Computed values

r2SCAN+rVV10 gives the 180° domain wall on (10-10) in wurtzite Al0.500Mg0.250Zr0.250N (the zigzag inversion boundary IDB*, one random arrangement of 216 sites) an a-axis lattice parameter (single domain) of 3.326 Å and a c-axis length of the single-domain crystal of 5.018 Å.
r2SCAN gives zinc blende GaN with Sc on 4.17% of the cation sites (stress-free, one quasi-random Ga46Sc2N48 cell) an a-axis length of 4.515 Å.
r2SCAN predicts that h-BN-like bulk AlN (layers kept flat) with 4.17% cation-site Hf and 4.17% anion-site C substitution (σ = 0, single SQS configuration, Al46Hf2C2N46) (remark: not checked against measurements) has an a-axis length of 3.315 Å and a cell parameter c of 4.195 Å.
r2SCAN gives rock salt AlN with Zn on 16.7% of the cation sites and Zr on 16.7% of the cation sites (stress-free, one quasi-random Al32Zn8Zr8N48 cell) (remark: not checked against measurements) an a-axis length of 4.217 Å.
r2SCAN+rVV10 predicts that layered hexagonal (held flat) GaN with Ca on 16.7% of the cation sites and Ge on 16.7% of the cation sites (stress-free, one quasi-random Ga32Ca8Ge8N48 cell) (remark: not checked against measurements) has an a-axis length of 3.423 Å and a cell parameter c of 4.629 Å.
LDA predicts that wurtzite AlN with 8.33% Y on the cation sublattice ((0001) film, biaxial strain ε = -1%, one quasi-random cation arrangement in an Al44Y4N48 cell) (remark: not checked against measurements) has an a-axis length of 3.118 Å and a cell parameter c of 5.022 Å.
PBEsol predicts that wurtzite-phase AlN ((0001) film, ε_xx = ε_yy = -3%) (remark: not checked against measurements) has an a-axis length of 3.020 Å and a cell parameter c of 5.067 Å.
r2SCAN+rVV10 predicts that layered hexagonal (held flat) AlN with Sc on 41.7% of the cation sites (stress-free, one quasi-random Al28Sc20N48 cell) has an a-axis length of 3.465 Å and a cell parameter c of 4.309 Å.